Relaxed structures from a DFT study of the step O-ZrCl3* + H2O → O-ZrCl2(OH)* + HCl (earlier: ZrCl4 binds at O-H and loses Cl as HCl) on amorphous InGaZnO4 with 6.9 OH per nm²

They can include metastable forms, forms that only their symmetry keeps from distorting, and reference structures, such as a clean host or a free molecule. Many lattices were held, and may come from another functional. Learned potentials proposed many of the starting structures, and made any amorphous part.

A slab (3 Cl, 12 Ga, 13 H, 12 In, 55 O, 12 Zn and 1 Zr atoms), relaxed in r2SCAN+rVV10 with the first 49 atoms held:
108
Lattice="10.829 0 0 0.3179 10.7511 0 0 0 25" pbc="T T F"
H 6.159 1.301 4.788
H 9.985 6.903 4.75
O 6.706 1.677 5.482
H 1.831 8.44 5.487
O 10.09 6.826 5.7
O 8.868 9.608 5.8
H 6.772 5.285 5.884
O 2.513 8.651 6.131
H 3.297 10.146 6.311
O 6.423 4.947 6.713
Zn 3.717 7.121 6.652
Zn 6.086 3.032 6.78
O 2.601 5.678 6.766
Zn 0.766 6.134 6.838
Ga 9.493 8.29 6.821
In 7.698 0.346 6.874
O 3.888 10.652 6.912
O 5.386 7.717 7.192
O 0.259 7.92 7.801
O 4.489 2.702 7.864
Ga 4.83 9.322 7.923
O 7.258 2.042 8.019
O 1.716 3.176 7.993
Zn 1.709 9.127 7.986
H 9.552 5.044 8.146
O 6.345 10.305 8.126
In 2.622 1.39 8.152
O 10.501 5.272 8.197
O 8.415 7.617 8.2
In 3.377 4.463 8.328
In 6.727 6.307 8.395
O 9.246 10.389 8.537
O 0.994 0.127 8.631
O 3.435 8.629 8.993
In 5.629 1.426 9.35
O 4.987 5.459 9.332
Ga 10.218 0.599 9.431
O 8.09 4.944 9.369
O 9.913 2.411 9.484
Zn 8.079 2.971 9.499
In 7.68 9.351 9.533
In 0.573 3.853 9.64
In 10.23 7.105 9.588
O 3.678 0.929 9.87
O 2.184 5.177 9.933
Zn 4.381 7.154 10.131
O 6.287 7.765 10.135
O 6.467 2.804 10.714
Zn 2.419 8.977 10.718
O 0.571 8.506 10.631
O 6.603 0.103 10.726
Zn 5.68 4.599 11.026
O 10.428 5.532 10.968
O 1.524 2.399 11.081
O 8.786 8.309 11.122
Ga 8.682 5.002 11.179
O 10.031 0.344 11.316
Ga 2.907 1.241 11.552
O 3.236 7.345 11.62
Ga 10.259 9.307 11.84
O 8.92 3.318 11.92
O 7.156 5.712 11.946
Ga 7.138 7.581 11.932
In 2.211 5.455 12.019
O 2.857 10.23 12.076
O 4.193 4.672 12.328
In 6.425 1.265 12.364
In 10.742 2.197 12.417
O 4.327 1.709 12.681
O 5.819 8.691 12.71
Zn 3.976 8.607 12.897
O 0.93 4.089 13.383
Ga 4.67 3.357 13.478
O 1.168 6.689 13.451
O 10.676 9.557 13.643
O 6.491 3 13.694
Ga 8.26 3.442 13.674
Zn 1.757 10.241 13.739
O 1.354 1.351 13.786
O 8.014 7.863 13.762
O 7.178 0.061 13.905
H 1.735 7.34 13.919
O 9.384 2.055 14.179
O 9.072 4.969 14.242
Ga 6.758 9.176 14.225
Zn 9.016 0.183 14.379
O 2.758 8.698 14.411
Ga 10.944 5.484 14.48
Ga 8.309 6.502 14.993
In 1.646 2.869 15.135
O 3.724 3.474 15.074
H 3.17 8.764 15.283
Zn 10.615 8.599 15.426
H 10.038 2.198 15.516
H 3.927 4.247 15.615
O 10.062 6.841 15.566
O 5.767 8.876 15.717
O 1.161 4.79 15.948
O 6.859 6.119 15.974
H 6.358 6.934 16.137
O 9.907 10.32 16.157
O 10.698 2.187 16.308
H 5.824 9.579 16.372
H 0.714 4.858 16.799
Cl 2.538 1.152 16.954
Cl 1.467 8.849 17.205
Zr 0.076 0.428 17.265
Cl 10.087 0.723 19.447

A slab (3 Cl, 12 Ga, 13 H, 12 In, 55 O, 12 Zn and 1 Zr atoms), relaxed in rev-vdW-DF2 with the first 49 atoms held:
108
Lattice="10.829 0 0 0.3179 10.7511 0 0 0 25" pbc="T T F"
H 6.159 1.301 4.788
H 9.985 6.903 4.75
O 6.706 1.677 5.482
H 1.831 8.44 5.487
O 10.09 6.826 5.7
O 8.868 9.608 5.8
H 6.772 5.285 5.884
O 2.513 8.651 6.131
H 3.297 10.146 6.311
O 6.423 4.947 6.713
Zn 3.717 7.121 6.652
Zn 6.086 3.032 6.78
O 2.601 5.678 6.766
Zn 0.766 6.134 6.838
Ga 9.493 8.29 6.821
In 7.698 0.346 6.874
O 3.888 10.652 6.912
O 5.386 7.717 7.192
O 0.259 7.92 7.801
O 4.489 2.702 7.864
Ga 4.83 9.322 7.923
O 7.258 2.042 8.019
O 1.716 3.176 7.993
Zn 1.709 9.127 7.986
H 9.552 5.044 8.146
O 6.345 10.305 8.126
In 2.622 1.39 8.152
O 10.501 5.272 8.197
O 8.415 7.617 8.2
In 3.377 4.463 8.328
In 6.727 6.307 8.395
O 9.246 10.389 8.537
O 0.994 0.127 8.631
O 3.435 8.629 8.993
In 5.629 1.426 9.35
O 4.987 5.459 9.332
Ga 10.218 0.599 9.431
O 8.09 4.944 9.369
O 9.913 2.411 9.484
Zn 8.079 2.971 9.499
In 7.68 9.351 9.533
In 0.573 3.853 9.64
In 10.23 7.105 9.588
O 3.678 0.929 9.87
O 2.184 5.177 9.933
Zn 4.381 7.154 10.131
O 6.287 7.765 10.135
O 6.467 2.804 10.714
Zn 2.419 8.977 10.718
O 6.589 0.097 10.746
O 0.56 8.513 10.653
Zn 5.664 4.589 11.047
O 10.438 5.529 10.988
O 1.536 2.419 11.125
Ga 8.681 4.998 11.201
O 8.776 8.313 11.163
O 10.026 0.357 11.34
Ga 2.923 1.241 11.574
O 3.233 7.335 11.633
Ga 10.257 9.317 11.891
O 8.923 3.316 11.98
In 2.191 5.442 12.045
O 7.147 5.702 11.981
Ga 7.136 7.58 11.978
O 2.844 10.226 12.103
In 6.445 1.257 12.398
O 4.195 4.682 12.379
In 10.76 2.197 12.479
O 4.339 1.7 12.727
O 5.824 8.714 12.748
Zn 3.975 8.584 12.931
Ga 4.672 3.358 13.536
O 0.945 4.096 13.457
O 1.14 6.718 13.479
Ga 8.268 3.459 13.749
O 10.662 9.577 13.715
O 6.5 2.989 13.752
Zn 1.761 10.242 13.796
O 1.389 1.361 13.861
O 7.997 7.852 13.853
O 7.158 0.073 13.997
H 1.737 7.35 13.964
O 9.407 2.075 14.27
O 9.074 4.99 14.336
Ga 6.736 9.174 14.306
Zn 8.999 0.204 14.483
O 2.761 8.675 14.461
Ga 10.96 5.506 14.557
Ga 8.299 6.512 15.122
In 1.676 2.878 15.231
O 3.774 3.469 15.172
H 3.203 8.747 15.331
Zn 10.611 8.621 15.54
H 10.05 2.224 15.602
H 3.968 4.276 15.686
O 10.072 6.851 15.687
O 5.714 8.871 15.795
O 1.215 4.829 16.031
O 6.856 6.13 16.135
H 6.343 6.956 16.273
O 9.914 10.344 16.269
O 10.711 2.214 16.412
H 5.757 9.597 16.443
H 0.754 4.888 16.888
Cl 2.561 1.181 17.089
Cl 1.507 8.886 17.308
Zr 0.096 0.456 17.379
Cl 10.091 0.751 19.558

A slab (3 Cl, 12 Ga, 13 H, 12 In, 55 O, 12 Zn and 1 Zr atoms), relaxed in PBEsol with the first 49 atoms held:
108
Lattice="10.829 0 0 0.3179 10.7511 0 0 0 25" pbc="T T F"
H 6.159 1.301 4.788
H 9.985 6.903 4.75
O 6.706 1.677 5.482
H 1.831 8.44 5.487
O 10.09 6.826 5.7
O 8.868 9.608 5.8
H 6.772 5.285 5.884
O 2.513 8.651 6.131
H 3.297 10.146 6.311
O 6.423 4.947 6.713
Zn 3.717 7.121 6.652
Zn 6.086 3.032 6.78
O 2.601 5.678 6.766
Zn 0.766 6.134 6.838
Ga 9.493 8.29 6.821
In 7.698 0.346 6.874
O 3.888 10.652 6.912
O 5.386 7.717 7.192
O 0.259 7.92 7.801
O 4.489 2.702 7.864
Ga 4.83 9.322 7.923
O 7.258 2.042 8.019
O 1.716 3.176 7.993
Zn 1.709 9.127 7.986
H 9.552 5.044 8.146
O 6.345 10.305 8.126
In 2.622 1.39 8.152
O 10.501 5.272 8.197
O 8.415 7.617 8.2
In 3.377 4.463 8.328
In 6.727 6.307 8.395
O 9.246 10.389 8.537
O 0.994 0.127 8.631
O 3.435 8.629 8.993
In 5.629 1.426 9.35
O 4.987 5.459 9.332
Ga 10.218 0.599 9.431
O 8.09 4.944 9.369
O 9.913 2.411 9.484
Zn 8.079 2.971 9.499
In 7.68 9.351 9.533
In 0.573 3.853 9.64
In 10.23 7.105 9.588
O 3.678 0.929 9.87
O 2.184 5.177 9.933
Zn 4.381 7.154 10.131
O 6.287 7.765 10.135
O 6.467 2.804 10.714
Zn 2.419 8.977 10.718
O 0.566 8.514 10.636
O 6.588 0.101 10.731
Zn 5.689 4.595 11.026
O 10.432 5.527 10.962
O 1.528 2.401 11.095
O 8.781 8.311 11.128
Ga 8.687 4.998 11.176
O 10.03 0.356 11.318
Ga 2.914 1.243 11.554
O 3.239 7.345 11.616
Ga 10.25 9.32 11.842
O 8.926 3.325 11.953
In 2.226 5.44 12.023
O 7.161 5.696 11.954
Ga 7.141 7.566 11.95
O 2.86 10.229 12.079
O 4.214 4.68 12.34
In 6.429 1.259 12.374
In 10.751 2.204 12.436
O 4.334 1.704 12.687
O 5.819 8.668 12.741
Zn 3.977 8.604 12.9
O 0.932 4.077 13.406
Ga 4.672 3.351 13.483
O 1.194 6.665 13.45
O 6.496 2.987 13.716
Ga 8.256 3.469 13.702
O 10.649 9.57 13.653
Zn 1.724 10.237 13.717
O 1.361 1.347 13.803
O 8.019 7.838 13.782
O 7.157 0.053 13.933
H 1.758 7.357 13.905
O 9.37 2.058 14.209
O 9.077 4.968 14.326
Ga 6.767 9.15 14.254
Zn 8.99 0.18 14.409
O 2.711 8.669 14.374
Ga 10.974 5.488 14.505
O 3.742 3.453 15.089
Ga 8.342 6.523 15.067
In 1.65 2.862 15.166
H 3.058 8.724 15.287
H 10 2.2 15.403
Zn 10.633 8.631 15.474
H 3.911 4.261 15.608
O 10.115 6.862 15.585
O 5.818 8.838 15.77
O 1.197 4.795 15.975
O 6.948 6.241 16.146
H 6.443 7.087 16.217
O 9.888 10.327 16.18
O 10.657 2.206 16.278
H 5.895 9.551 16.427
H 0.713 4.826 16.82
Cl 2.497 1.269 17.068
Cl 1.524 8.962 17.167
Zr 0.046 0.502 17.263
Cl 10.034 0.79 19.428

A slab (2 Cl, 12 Ga, 14 H, 12 In, 56 O, 12 Zn and 1 Zr atoms), relaxed in r2SCAN+rVV10 with the first 49 atoms held:
109
Lattice="10.829 0 0 0.3179 10.7511 0 0 0 25" pbc="T T F"
H 6.159 1.301 4.788
H 9.985 6.903 4.75
O 6.706 1.677 5.482
H 1.831 8.44 5.487
O 10.09 6.826 5.7
O 8.868 9.608 5.8
H 6.772 5.285 5.884
O 2.513 8.651 6.131
H 3.297 10.146 6.311
O 6.423 4.947 6.713
Zn 3.717 7.121 6.652
Zn 6.086 3.032 6.78
O 2.601 5.678 6.766
Zn 0.766 6.134 6.838
Ga 9.493 8.29 6.821
In 7.698 0.346 6.874
O 3.888 10.652 6.912
O 5.386 7.717 7.192
O 0.259 7.92 7.801
O 4.489 2.702 7.864
Ga 4.83 9.322 7.923
O 7.258 2.042 8.019
O 1.716 3.176 7.993
Zn 1.709 9.127 7.986
H 9.552 5.044 8.146
O 6.345 10.305 8.126
In 2.622 1.39 8.152
O 10.501 5.272 8.197
O 8.415 7.617 8.2
In 3.377 4.463 8.328
In 6.727 6.307 8.395
O 9.246 10.389 8.537
O 0.994 0.127 8.631
O 3.435 8.629 8.993
In 5.629 1.426 9.35
O 4.987 5.459 9.332
Ga 10.218 0.599 9.431
O 8.09 4.944 9.369
O 9.913 2.411 9.484
Zn 8.079 2.971 9.499
In 7.68 9.351 9.533
In 0.573 3.853 9.64
In 10.23 7.105 9.588
O 3.678 0.929 9.87
O 2.184 5.177 9.933
Zn 4.381 7.154 10.131
O 6.287 7.765 10.135
O 6.467 2.804 10.714
Zn 2.419 8.977 10.718
O 0.555 8.534 10.597
O 6.558 0.066 10.745
O 1.53 2.371 11.039
Zn 5.681 4.579 11.032
O 10.436 5.544 10.96
Ga 8.702 4.996 11.182
O 8.75 8.301 11.192
O 9.995 0.364 11.293
Ga 2.914 1.228 11.586
O 3.276 7.355 11.64
Ga 7.093 7.543 11.837
Ga 10.247 9.339 11.81
O 8.939 3.33 11.927
In 2.238 5.448 12.032
O 7.192 5.712 11.976
O 2.963 10.18 12.076
In 6.479 1.245 12.389
In 10.769 2.202 12.411
O 4.225 4.671 12.354
O 4.377 1.702 12.665
Zn 4.072 8.587 12.943
O 5.963 8.447 12.951
O 0.99 4.058 13.377
Ga 4.711 3.337 13.487
O 1.176 6.673 13.457
O 10.708 9.559 13.571
O 1.457 1.319 13.657
O 6.541 2.993 13.688
Ga 8.309 3.452 13.699
Zn 1.777 10.195 13.718
O 7.249 0.009 13.897
H 1.738 7.344 13.912
O 9.424 2.046 14.15
O 9.146 4.958 14.296
Zn 9.078 0.2 14.445
O 8.335 8.011 14.41
O 2.781 8.669 14.4
Ga 6.88 9.136 14.419
Ga 0.235 5.423 14.545
In 1.713 2.741 15.14
O 3.806 3.345 15.107
Zn 10.252 8.481 15.175
Ga 8.452 6.375 15.299
H 3.094 8.711 15.317
H 10.073 2.207 15.603
H 3.92 4.151 15.626
O 10.26 6.695 15.766
O 5.669 8.993 15.764
O 1.369 4.707 15.929
O 6.948 5.889 16.145
O 10.149 10.216 16.107
O 10.768 2.17 16.319
H 6.407 6.671 16.323
H 5.87 9.521 16.542
O 2.192 1.208 16.635
H 3.026 0.737 16.713
H 0.981 4.831 16.803
Zr 0.323 0.356 17.23
Cl 2.019 9.068 17.441
Cl 10.34 0.699 19.422

A slab (2 Cl, 12 Ga, 14 H, 12 In, 56 O, 12 Zn and 1 Zr atoms), relaxed in rev-vdW-DF2 with the first 49 atoms held:
109
Lattice="10.829 0 0 0.3179 10.7511 0 0 0 25" pbc="T T F"
H 6.159 1.301 4.788
H 9.985 6.903 4.75
O 6.706 1.677 5.482
H 1.831 8.44 5.487
O 10.09 6.826 5.7
O 8.868 9.608 5.8
H 6.772 5.285 5.884
O 2.513 8.651 6.131
H 3.297 10.146 6.311
O 6.423 4.947 6.713
Zn 3.717 7.121 6.652
Zn 6.086 3.032 6.78
O 2.601 5.678 6.766
Zn 0.766 6.134 6.838
Ga 9.493 8.29 6.821
In 7.698 0.346 6.874
O 3.888 10.652 6.912
O 5.386 7.717 7.192
O 0.259 7.92 7.801
O 4.489 2.702 7.864
Ga 4.83 9.322 7.923
O 7.258 2.042 8.019
O 1.716 3.176 7.993
Zn 1.709 9.127 7.986
H 9.552 5.044 8.146
O 6.345 10.305 8.126
In 2.622 1.39 8.152
O 10.501 5.272 8.197
O 8.415 7.617 8.2
In 3.377 4.463 8.328
In 6.727 6.307 8.395
O 9.246 10.389 8.537
O 0.994 0.127 8.631
O 3.435 8.629 8.993
In 5.629 1.426 9.35
O 4.987 5.459 9.332
Ga 10.218 0.599 9.431
O 8.09 4.944 9.369
O 9.913 2.411 9.484
Zn 8.079 2.971 9.499
In 7.68 9.351 9.533
In 0.573 3.853 9.64
In 10.23 7.105 9.588
O 3.678 0.929 9.87
O 2.184 5.177 9.933
Zn 4.381 7.154 10.131
O 6.287 7.765 10.135
O 6.467 2.804 10.714
Zn 2.419 8.977 10.718
O 0.545 8.54 10.62
O 6.528 0.05 10.768
O 10.445 5.543 10.982
O 1.534 2.383 11.09
Zn 5.657 4.568 11.061
Ga 8.698 4.995 11.204
O 8.745 8.303 11.224
O 9.987 0.376 11.316
Ga 2.928 1.224 11.603
O 3.271 7.346 11.652
Ga 7.08 7.547 11.864
Ga 10.249 9.347 11.862
O 8.938 3.331 11.986
O 7.177 5.706 12.006
In 2.21 5.44 12.065
O 2.943 10.175 12.108
In 6.487 1.235 12.421
O 4.216 4.672 12.408
In 10.78 2.202 12.483
O 4.379 1.687 12.713
O 5.962 8.445 13.009
Zn 4.062 8.562 12.978
O 0.988 4.07 13.45
O 1.153 6.704 13.502
Ga 4.697 3.33 13.552
O 10.697 9.577 13.64
O 6.537 2.982 13.743
O 1.469 1.327 13.76
Ga 8.305 3.474 13.77
Zn 1.788 10.196 13.796
O 7.234 0.018 13.977
H 1.75 7.348 13.979
O 9.437 2.074 14.248
O 9.126 4.99 14.388
O 8.318 8.021 14.55
O 2.79 8.648 14.467
Ga 6.851 9.141 14.509
Zn 9.061 0.226 14.551
Ga 0.233 5.448 14.621
O 3.838 3.332 15.207
In 1.717 2.756 15.255
Zn 10.246 8.497 15.269
H 3.149 8.711 15.378
Ga 8.434 6.381 15.452
H 10.067 2.238 15.714
H 3.961 4.156 15.717
O 5.61 9 15.847
O 10.267 6.706 15.886
O 1.41 4.754 16.01
O 10.163 10.239 16.209
O 6.937 5.876 16.323
O 10.76 2.204 16.448
H 6.391 6.666 16.504
H 5.81 9.549 16.624
O 2.199 1.259 16.797
H 3.042 0.782 16.868
H 1.01 4.877 16.892
Zr 0.326 0.381 17.359
Cl 2.056 9.115 17.564
Cl 10.318 0.696 19.55

A slab (2 Cl, 12 Ga, 14 H, 12 In, 56 O, 12 Zn and 1 Zr atoms), relaxed in PBEsol with the first 49 atoms held:
109
Lattice="10.829 0 0 0.3179 10.7511 0 0 0 25" pbc="T T F"
H 6.159 1.301 4.788
H 9.985 6.903 4.75
O 6.706 1.677 5.482
H 1.831 8.44 5.487
O 10.09 6.826 5.7
O 8.868 9.608 5.8
H 6.772 5.285 5.884
O 2.513 8.651 6.131
H 3.297 10.146 6.311
O 6.423 4.947 6.713
Zn 3.717 7.121 6.652
Zn 6.086 3.032 6.78
O 2.601 5.678 6.766
Zn 0.766 6.134 6.838
Ga 9.493 8.29 6.821
In 7.698 0.346 6.874
O 3.888 10.652 6.912
O 5.386 7.717 7.192
O 0.259 7.92 7.801
O 4.489 2.702 7.864
Ga 4.83 9.322 7.923
O 7.258 2.042 8.019
O 1.716 3.176 7.993
Zn 1.709 9.127 7.986
H 9.552 5.044 8.146
O 6.345 10.305 8.126
In 2.622 1.39 8.152
O 10.501 5.272 8.197
O 8.415 7.617 8.2
In 3.377 4.463 8.328
In 6.727 6.307 8.395
O 9.246 10.389 8.537
O 0.994 0.127 8.631
O 3.435 8.629 8.993
In 5.629 1.426 9.35
O 4.987 5.459 9.332
Ga 10.218 0.599 9.431
O 8.09 4.944 9.369
O 9.913 2.411 9.484
Zn 8.079 2.971 9.499
In 7.68 9.351 9.533
In 0.573 3.853 9.64
In 10.23 7.105 9.588
O 3.678 0.929 9.87
O 2.184 5.177 9.933
Zn 4.381 7.154 10.131
O 6.287 7.765 10.135
O 6.467 2.804 10.714
Zn 2.419 8.977 10.718
O 0.556 8.537 10.597
O 6.548 0.065 10.749
Zn 5.684 4.577 11.037
O 10.438 5.54 10.958
O 1.532 2.369 11.056
Ga 8.702 4.993 11.179
O 8.752 8.304 11.18
O 9.994 0.373 11.293
Ga 2.919 1.224 11.588
O 3.271 7.346 11.636
Ga 10.245 9.347 11.801
Ga 7.1 7.542 11.852
O 8.948 3.337 11.954
In 2.242 5.428 12.04
O 7.193 5.707 11.981
O 2.969 10.171 12.081
In 6.473 1.229 12.401
In 10.78 2.201 12.434
O 4.238 4.669 12.367
O 4.378 1.689 12.677
Zn 4.062 8.559 12.948
O 5.949 8.441 12.963
O 0.985 4.046 13.402
Ga 4.707 3.325 13.496
O 1.2 6.649 13.477
O 10.703 9.578 13.562
O 1.475 1.312 13.679
O 6.539 2.967 13.711
Ga 8.303 3.451 13.718
Zn 1.775 10.189 13.71
O 7.223 0.001 13.944
H 1.774 7.344 13.925
O 9.418 2.033 14.171
O 8.363 7.959 14.291
O 9.132 4.927 14.388
O 2.746 8.637 14.387
Ga 6.911 9.091 14.422
Zn 9.057 0.189 14.465
Ga 0.239 5.419 14.572
O 3.819 3.342 15.124
Zn 10.253 8.474 15.132
In 1.719 2.739 15.172
Ga 8.449 6.391 15.33
H 2.98 8.684 15.344
H 10.068 2.178 15.52
H 3.904 4.181 15.618
O 10.269 6.713 15.773
O 5.843 8.811 15.865
O 1.375 4.705 15.961
O 10.15 10.189 16.103
O 10.744 2.151 16.298
O 6.961 6.082 16.262
H 6.467 6.934 16.319
H 6.011 9.416 16.607
O 2.18 1.275 16.718
H 3.014 0.785 16.805
H 0.958 4.794 16.837
Zr 0.312 0.369 17.216
Cl 2.103 9.143 17.38
Cl 10.338 0.658 19.407
